compound	symmetry	case	functional	calculated minimum direct band gap [eV]
CsK2CdF5 (cesium potassium cadmium fluoride)	Immm, No. 71	(100)-oriented surface, 8.7 Å film	r2SCAN	4.930
H3OBr	R3m	sheet, 1 layer	HSEsol	6.782
ordered In0.5Ga0.5S	C2/c, No. 15	(001)-oriented surface, 11.9 Å film	r2SCAN+SOC	1.559
GaIn3NAs3	Cm, No. 8	(010)-oriented surface, 10.1 Å film	HSE12s	0.973